Calculated properties

Within PBEsol+SOC, CoNi<sub>5</sub> [No. 123] (+1.5% (001) biaxial strain) is found to have a magnetic moment per atom of 0.8 μ_B/atom.
Sr2AlNbO6 [Fm-3m] (+2.25% biaxial strain in the (111) plane) was studied in DFT (PBEsol), where its atomic volume equals 12 Å³/atom.
Within r2SCAN meta-GGA, LaNiO<sub>3</sub> [No. 74] (-3% (001) biaxial strain) is found to have an average DOS within approximately ±0.2 eV of the Fermi level of 0.259 states/eV per atom, an energy relative to the unstrained structure of 21.33 meV per atom and a half-trace of the in-plane stress tensor (compression negative) of -10.49 GPa.
Sc3Se2S2 [C2/m] was studied in r2SCAN meta-GGA, where its a-axis lattice constant equals 13.95 angstrom, its cell parameter along the b axis equals 3.797 angstrom, its length of lattice vector c equals 6.576 angstrom, its mass per unit volume equals 3.790 g/cc, its average nearest-neighbour interatomic distance equals 2.609 angstrom and its interaxial angle β in the conventional cell equals 116.1 °.